First-principles data

We ran PBEsol on Sc₂RuNi [P4/mmm, #123] (remark: without LO-TO splitting) and found that its top optical phonon is 322 cm-1.
When Ca2Pd3Si [R-3m] is calculated with PBEsol, the density of states within about 0.4 eV of the Fermi level is 0.375 states/eV per atom, the shear modulus (Hill average) is 42.94 GPa, the Young's modulus (Hill average) is 113.7 GPa, the elastic constant C11 is 183.3 GPa, the elastic constant C12 is 65.34 GPa and the elastic constant C13 is 68.78 GPa.
When the neutral point defect Ru_Ti in Ba₂TiRuO₆ [P4/mmm, #123] (40-atom cell) is calculated with r2SCAN, the mean outward shift of the defect site's first shell of neighbours is 0.010 Å and the largest shift of a host atom is 0.013 Å.
When a neutral O vacancy (site 2 of 3) in SrHfV2O8 [P-1] (36-atom cell) is calculated with DD-PBE0, the calculated widest gap near the Fermi level is 3.693 eV, the calculated gap between filled and empty levels is 3.693 eV, the net spin moment of the cell is 2 μB and the largest spin moment on one atom is 1.337 μB.
We ran PBEsol on the point defect Sr_Ca in CaPtGe [P2₁3, #198] (1 in 8) and found that its density of states within about 0.4 eV of the Fermi level is 0.322 states/eV per atom.
We ran GFN1-xTB (tight binding) on Ti₈Si₂CN₃ [Cm, #8] (remark: doubtful: it includes the strain energy of another functional's geometry) and found that its energy of mixing from Ti4SiN2 and Ti4SiC2 in the Cmcm structure is -7.425 meV/atom.
When the point defect Hf_Pu in C15 PuIr₂ (1 in 8) is calculated with PBEsol, the density of states within about 0.4 eV of the Fermi level is 2.006 states/eV per atom, the spin polarisation near the Fermi level is 66.99 %, the net spin moment of the cell is 33.62 μB and the largest spin moment on one atom is 4.748 μB.
We ran LDA on the point defect Bi_Ca in Na₃Ca₃AlSb₄ [P6₃mc, #186] (1 in 12) and found that its calculated widest gap near the Fermi level is 0.231 eV and its calculated gap between filled and empty levels is 0.000 eV.
We ran GAM on the point defect Si_Ge (4-fold site) in ZrCuGe₂ [P4/nmm, #129] (1 in 16) (remark: doubtful: it includes the strain energy of another functional's geometry) and found that its substitution energy is -0.44 eV.
We ran PBEsol on the (010) surface of LiAg3Ru2O6 [C2/m] (4.4 Å film) and found that its net moment is 0.13 μB/atom.
We ran HSE06 on Ta substituting for Nb (next to 8 Mo and 6 Nb) in Nb4Mo5 [P-3m1] (1 in 16) and found that its density of states within about 0.4 eV of the Fermi level is 0.461 states/eV per atom.
When ZrPtIn₅ [P4/mmm, #123] is calculated with rMS-RPBEl, the density of states within about 0.4 eV of the Fermi level is 0.442 states/eV per atom.
We ran WC on a (112̄0)-oriented slab of Sc₄Pt₂CuZn (about 9 Å thick ({110} on the underlying cubic axes), with Fe for the outermost Cu) and found that its work function is 3.06 eV.
When a (010)-oriented laurionite-type SrHOI surface (6.3 Å film) is calculated with r2SCAN, the surface energy is 0.52 J/m2.
We ran r²SCAN+rVV10 on a (100)-oriented CeOsSi₃ surface [I4mm, #107] (12.5 Å film) (remark: doubtful: it includes the strain energy of another functional's geometry) and found that its surface energy is 1.81 J/m2.
We ran optB88-vdW on Nb₅Te [C2/m, #12] and found that its density of states within about 0.4 eV of the Fermi level is 0.815 states/eV per atom.
We ran r2SCAN on the neutral point defect Vac_Sb in Sc₃Zr₃MnSb₂ [P6̄2m, #189] (27-atom cell, from the pure elements) and found that its defect formation energy is 3.82 eV.
We ran LDA on a (110)-oriented Ca₃Mg₂Ag surface [P4/mmm, #123] (5.2 Å film) (remark: doubtful: it includes the strain energy of another functional's geometry) and found that its surface energy is 0.80 J/m2.
When Pb substituting for Ge in half-Heusler TiPtGe [F-43m] (1 in 8) is calculated with DD-RSH-CAM, the calculated widest gap near the Fermi level is 1.280 eV and the calculated gap between filled and empty levels is 1.280 eV.
We ran PBEsol on the neutral point defect Vac_Nb (site 2 of 6) in Nb₁₄RuPt [Cmmm, #65] (32-atom cell) and found that its density of states within about 0.4 eV of the Fermi level is 0.920 states/eV per atom.
When O3-type sodium titanium disulfide is calculated with r2SCAN, the energy of formation is -1.60 eV/atom.
We ran PET-OMat-S (machine-learned potential) on the point defect Cd_In in SrIr₂In₂ [I4/mmm, #139] (1 in 10) and found that its substitution energy is 0.49 eV.
We ran HSE06 on Ga₃Al₂P₃Sb₂ [R3m, #160] and found that its calculated band gap is 0.40 eV.
When a (010)-oriented Ta₅Mo surface [Cmmm, #65] (6.9 Å film) is calculated with LDA, the work function is 5.02 eV.
We ran PBEsol on Sr₅AgZn₄ [P4/mmm, #123] and found that its energy of formation is -0.16 eV/atom.
We ran r2SCAN on a (110)-oriented SrMoF₆ surface [I4/m, #87] (4.3 Å film) and found that its ionization energy is 4.81 eV.
We ran r2SCAN on FeMn₂Pd₂Ni₃ [P2/m, #10] (remark: not the ground state) and found that its density is 8.876 g/cm³, its mean distance to the nearest neighbour is 2.575 Å, its lattice constant a is 4.397 Å, its lattice constant b is 2.768 Å, its lattice constant c is 8.774 Å and its β of the conventional cell is 103.7 °.
When a (100)-oriented CaMnF₆ surface [C2/m, #12] (3.9 Å film) is calculated with r²SCAN+rVV10, the net moment is 0.38 μB/atom.
We ran HSE06 on a neutral Se vacancy (site 1 of 4) in Ta2MoSe4Te2 [P3m1] (36-atom cell, from the pure elements) (remark: doubtful: it includes the strain energy of another functional's geometry) and found that its defect formation energy is 2.11 eV.
We ran rev-vdW-DF2 on Hf₃PTe₃ [P2₁/m, #11] and found that its density of states within about 0.4 eV of the Fermi level is 0.387 states/eV per atom.
We ran r2SCAN on the (100) surface of RbNbAsO5Cl [P4/nmm] (10.0 Å film) and found that its calculated band gap is 3.45 eV.
When neptunium diantimonide [Cmce, #64] is calculated with LDA (remark: doubtful: it includes the strain energy of another functional's geometry), the energy of formation is -0.01 eV/atom.